First-principles data

1T-VCl2 [No. 164]
functional: r2SCAN+rVV10
net moment: 0.00 μB/atom